DFT results

When monoclinic PbB2Se2S2 (C2) is calculated with hybrid DFT (HSE06) (remark: doubtful: it includes the strain energy of another functional's geometry), the ΔE_mix vs. I422 PbB2Se4 and I422 PbB2S4 is 5.388 meV per atom.